DFT results

Within r2SCAN, Sc$_{5}$Rh$_{4}$Zn (P4/mmm, No. 123) is found to have a shear modulus of 61.0 GPa, a Young's modulus of 158 GPa, a Poisson ratio of 0.30, a density of 6.89 g/cm³, a hydrostatic bulk modulus of 130 GPa and a universal anisotropy index of 0.02.

Within r2SCAN, Fe$_{3}$Ni$_{3}$Pt$_{2}$ (Pmmm, No. 47) is found to have a shear modulus of 97.3 GPa, a Young's modulus of 253 GPa, a Poisson ratio of 0.30, a density of 12.2 g/cm³, a hydrostatic bulk modulus of 209 GPa and a universal anisotropy index of 0.75.

Within r2SCAN, Y$_{3}$Rh$_{5}$Ga$_{2}$ (P4/mbm, No. 127) is found to have a shear modulus of 56.5 GPa, a Young's modulus of 149 GPa, a Poisson ratio of 0.32, a density of 8.58 g/cm³, a hydrostatic bulk modulus of 135 GPa and a universal anisotropy index of 0.10.

AgZnGaTe$_{3}$ (Cm, No. 8) was studied in r²SCAN+rVV10, where its shear modulus equals 19.4 GPa, its Young's modulus equals 51.6 GPa, its Poisson ratio equals 0.33, its density equals 5.87 g/cm³, its hydrostatic bulk modulus equals 49.8 GPa and its universal anisotropy index equals 0.81.

Within r2SCAN, AgSbSiO5 (Pnna) is found to have a shear modulus of 51.9 GPa, a Young's modulus of 132 GPa, a Poisson ratio of 0.27, a density of 5.21 g/cm³, a hydrostatic bulk modulus of 97.1 GPa and a universal anisotropy index of 0.70.

Within r2SCAN, CaAg(SO$_{4}$)$_{2}$ (P-1, No. 2) is found to have a shear modulus of 15.5 GPa, a Young's modulus of 40.2 GPa, a Poisson ratio of 0.29, a density of 3.56 g/cm³, a hydrostatic bulk modulus of 17.5 GPa and a universal anisotropy index of 10.

Mg$_{2}$CrWO$_{6}$ (P1, No. 1) was studied in r²SCAN+U, where its shear modulus equals 100 GPa, its Young's modulus equals 257 GPa, its Poisson ratio equals 0.28, its density equals 6.10 g/cm³, its hydrostatic bulk modulus equals 195 GPa and its universal anisotropy index equals 0.08.

Within r2SCAN, SrPt2O4 (I41/a) is found to have a shear modulus of 34.4 GPa, a Young's modulus of 93.6 GPa, a Poisson ratio of 0.36, a density of 9.62 g/cm³, a hydrostatic bulk modulus of 106 GPa and a universal anisotropy index of 13.

Within r²SCAN+rVV10, Ti(HPO$_{4}$)$_{2}$·H$_{2}$O (P2$_{1}$/c, No. 14) is found to have a shear modulus of 34.6 GPa, a Young's modulus of 76.5 GPa, a Poisson ratio of 0.10, a density of 2.72 g/cm³, a hydrostatic bulk modulus of 31.0 GPa and a universal anisotropy index of 1.6. Experimentally, it has a density of 2.61 g/cm³ (α).

Within r2SCAN, Ag2Ga2TeS3 (C2) is found to have a shear modulus of 18.4 GPa, a Young's modulus of 49.9 GPa, a Poisson ratio of 0.36, a density of 5.10 g/cm³, a hydrostatic bulk modulus of 58.5 GPa and a universal anisotropy index of 0.83.

Within r²SCAN+rVV10, NiFeTe (P-3m1) is found to have a shear modulus of 27.3 GPa, a Young's modulus of 70.2 GPa, a Poisson ratio of 0.29, a density of 7.54 g/cm³, a hydrostatic bulk modulus of 43.7 GPa and a universal anisotropy index of 3.1.

Ti$_{4}$Mo$_{3}$Pd (Pmmm, No. 47) was studied in r2SCAN, where its shear modulus equals 50.0 GPa, its Young's modulus equals 137 GPa, its Poisson ratio equals 0.37, its density equals 7.79 g/cm³, its hydrostatic bulk modulus equals 180 GPa and its universal anisotropy index equals 0.37.

K4(H3PO4)(HSO4)2(SO4) (P1) was studied in r2SCAN, where its shear modulus equals 13.8 GPa, its Young's modulus equals 35.2 GPa, its Poisson ratio equals 0.28, its density equals 2.34 g/cm³, its hydrostatic bulk modulus equals 25.2 GPa and its universal anisotropy index equals 1.1.

Within r²SCAN+rVV10, CaYTeSe (R3m) is found to have a shear modulus of 37.5 GPa, a Young's modulus of 93.3 GPa, a Poisson ratio of 0.24, a density of 5.13 g/cm³, a hydrostatic bulk modulus of 60.5 GPa and a universal anisotropy index of 1.2.

TiIrGa$_{5}$ (P4/mmm, No. 123) was studied in r2SCAN, where its shear modulus equals 41.5 GPa, its Young's modulus equals 112 GPa, its Poisson ratio equals 0.35, its density equals 8.64 g/cm³, its hydrostatic bulk modulus equals 122 GPa and its universal anisotropy index equals 0.54.

La$_{2}$Y (P-3m1, No. 164) was studied in r2SCAN, where its shear modulus equals 18.8 GPa, its Young's modulus equals 45.5 GPa, its Poisson ratio equals 0.21, its density equals 5.50 g/cm³, its hydrostatic bulk modulus equals 26.4 GPa and its universal anisotropy index equals 1.5.

(NH$_{4}$)$_{2}$Mn$_{3}$(P$_{2}$O$_{7}$)$_{2}$·2H$_{2}$O (P2$_{1}$/c, No. 14) was studied in r²SCAN+U+rVV10, where its shear modulus equals 22.1 GPa, its Young's modulus equals 58.6 GPa, its Poisson ratio equals 0.33, its density equals 2.71 g/cm³, its hydrostatic bulk modulus equals 56.1 GPa and its universal anisotropy index equals 0.88.

C$_{10}$H$_{11}$N$_{3}$O (Cc, No. 9) was studied in r²SCAN+rVV10, where its shear modulus equals 6.4 GPa, its Young's modulus equals 16.4 GPa, its Poisson ratio equals 0.29, its density equals 1.35 g/cm³, its hydrostatic bulk modulus equals 10.3 GPa and its universal anisotropy index equals 2.4.

La$_{6}$Sn$_{2}$CO (Fm-3m, No. 225) was studied in r2SCAN, where its shear modulus equals 40.3 GPa, its Young's modulus equals 101 GPa, its Poisson ratio equals 0.26, its density equals 6.72 g/cm³, its hydrostatic bulk modulus equals 69.8 GPa and its universal anisotropy index equals 0.09.

BaAg$_{2}$In$_{6}$ (P4/mmm, No. 123) was studied in r2SCAN, where its shear modulus equals 14.2 GPa, its Young's modulus equals 38.6 GPa, its Poisson ratio equals 0.36, its density equals 7.23 g/cm³, its hydrostatic bulk modulus equals 46.6 GPa and its universal anisotropy index equals 1.4.

C14H18N2Ni2O14 (P-1) was studied in r²SCAN+U+rVV10, where its shear modulus equals 16.5 GPa, its Young's modulus equals 42.4 GPa, its Poisson ratio equals 0.29, its density equals 2.07 g/cm³, its hydrostatic bulk modulus equals 25.7 GPa and its universal anisotropy index equals 6.1.

NiRhF$_{6}$ (P312, No. 149) was studied in r²SCAN+U, where its shear modulus equals 40.8 GPa, its Young's modulus equals 105 GPa, its Poisson ratio equals 0.29, its density equals 4.99 g/cm³, its hydrostatic bulk modulus equals 81.9 GPa and its universal anisotropy index equals 0.49.

Within r2SCAN, Pt$_{7}$In (Fm-3m, No. 225) is found to have a shear modulus of 55.3 GPa, a Young's modulus of 154 GPa, a Poisson ratio of 0.39, a density of 19.5 g/cm³, a hydrostatic bulk modulus of 244 GPa and a universal anisotropy index of 0.20.

PbPdP$_{2}$O$_{7}$ (Pnma, No. 62) was studied in r2SCAN, where its shear modulus equals 27.0 GPa, its Young's modulus equals 68.4 GPa, its Poisson ratio equals 0.27, its density equals 5.41 g/cm³, its hydrostatic bulk modulus equals 46.6 GPa and its universal anisotropy index equals 0.60.

SrGa$_{2}$Sn$_{2}$ (I4/mmm, No. 139) was studied in r2SCAN, where its shear modulus equals 10.8 GPa, its Young's modulus equals 30.1 GPa, its Poisson ratio equals 0.40, its density equals 5.95 g/cm³, its hydrostatic bulk modulus equals 49.6 GPa and its universal anisotropy index equals 17.

pyrochlore Cd$_{2}$Ta$_{2}$O$_{7}$ was studied in r2SCAN, where its shear modulus equals 93.9 GPa, its Young's modulus equals 239 GPa, its Poisson ratio equals 0.27, its density equals 8.27 g/cm³, its hydrostatic bulk modulus equals 174 GPa and its universal anisotropy index equals 0.02.

(C4H6O2N2)(C2H2O4)·2H2O (P-1) was studied in r²SCAN+rVV10, where its shear modulus equals 8.0 GPa, its Young's modulus equals 21.4 GPa, its Poisson ratio equals 0.33, its density equals 1.67 g/cm³, its hydrostatic bulk modulus equals 16.9 GPa and its universal anisotropy index equals 6.5.

Within r2SCAN, La$_{5}$Al$_{9}$ (R-3m, No. 166) is found to have a shear modulus of 41.2 GPa, a Young's modulus of 102 GPa, a Poisson ratio of 0.24, a density of 4.71 g/cm³, a hydrostatic bulk modulus of 64.8 GPa and a universal anisotropy index of 0.05.

Ti$_{4}$InAlN$_{2}$ (P-6m2, No. 187) was studied in r2SCAN, where its shear modulus equals 113 GPa, its Young's modulus equals 275 GPa, its Poisson ratio equals 0.21, its density equals 5.48 g/cm³, its hydrostatic bulk modulus equals 160 GPa and its universal anisotropy index equals 0.05.

Pd5AlP (P4/mmm) was studied in r2SCAN, where its shear modulus equals 71.1 GPa, its Young's modulus equals 189 GPa, its Poisson ratio equals 0.33, its density equals 9.55 g/cm³, its hydrostatic bulk modulus equals 185 GPa and its universal anisotropy index equals 0.54.

Within r2SCAN, La2SnO5 (Pbam) is found to have a shear modulus of 69.2 GPa, a Young's modulus of 181 GPa, a Poisson ratio of 0.31, a density of 7.26 g/cm³, a hydrostatic bulk modulus of 156 GPa and a universal anisotropy index of 0.31.

Within r2SCAN, Ta$_{2}$Be (I4/mcm, No. 140) is found to have a shear modulus of 129 GPa, a Young's modulus of 317 GPa, a Poisson ratio of 0.23, a density of 13.9 g/cm³, a hydrostatic bulk modulus of 197 GPa and a universal anisotropy index of 0.15.